When SrHf(PO4)2 (C2/m) is calculated with r²SCAN shifted to the HSE06 gap, the index of refraction along b at a wavelength of 589 nm is 1.66, the n(589 nm) at 31° from the a axis is 1.68 and the refractive index n for 589 nm light polarised at 33° to the c axis is 1.70. When scandium selenide (Sc2Se3) (Fddd) is calculated with r²SCAN shifted to the HSE06 gap, the theoretical absorption threshold measured from the band-gap energy is 0.85 eV, the photon energy hν at the 10 per micron onset of direct absorption is 2.64 eV, the direct optical absorption coefficient α at λ = 589 nm is 0.054 per μm and the ideal solar cell efficiency η (thickness L = 0.5 μm, direct absorption) is 10.3 %. We ran DFT (r2SCAN) on antiperovskite Ni3CuN and found that its λ_dip (reflectance) is 500 nm and its R at the reflectance dip is 29 %. When Hf3NbZn8 intermetallic (P3m1) is calculated with DFT (r2SCAN), the nearest-neighbour Zn–Zn distance is 2.49 Å, the closest Hf–Zn contact distance is 2.93 Å and the closest Nb–Zn contact distance is 2.97 Å.